sinoite (Si₂ON₂), Fe atom occupying a Si lattice site, at the allowed chemical potentials that minimize its formation energy by r²SCAN with HSE06 band edges => formation energy with the Fermi level at midgap 2.33 eV
Pr2O2Te (space group I4/mmm), N on Te's site, in the growth that favours it most by r²SCAN with HSE06 band edges => formation energy with the Fermi level at midgap 2.19 eV